Within r2SCAN molecular dynamics, one impact of a neutral 25 eV Ne atom on clean Si(100)-p(2×2) asymmetric-dimer surface after addition of 13.5 F/nm² (θ = 0° from the surface normal, impact parameter b = 0.72 Å (F, height 1.0 Å) and 1.81 Å (Si, depth 0.2 Å), T_slab = 0 K, depth = 0 at the topmost host atom, negative above) (remark: one trajectory, not a mean) is found to have a gain in potential energy (at 27.4 fs) of 5.05 eV, a gain in potential energy (at 34.4 fs) of 10.68 eV, a gain in potential energy (at 51.6 fs) of 10.41 eV, a gain in potential energy (at 80.6 fs) of 14.19 eV, a gain in potential energy (at 121.5 fs) of 12.82 eV and a gain in potential energy (at 148.1 fs) of 13.02 eV.
The recoil ejection of HfF from the surface of rearranged form of bare monoclinic HfO2(001), then modified (O replaced by 2 F: 8.5 per nm²) (kick along the outward normal to the group HfF as a whole, which has 1 Hf-O and 5 Hf-F bonds to the surface and whose Hf lies 1.57 Å below the highest atom, 1.06 nm² cell at 0 K, one trajectory after a recoil of 6.349 eV) was studied in r2SCAN molecular dynamics (remark: may be off, as the trajectory didn't conserve energy well), where its gain in potential energy (at 23.04 fs) equals 1.02 eV, its gain in potential energy (at 47.04 fs) equals 2.01 eV, its gain in potential energy (at 77.04 fs) equals 2.51 eV, its gain in potential energy (at 116.04 fs) equals 3.17 eV, its gain in potential energy (at 167.04 fs) equals 3.58 eV and its gain in potential energy (at 229.57 fs) equals 4.32 eV.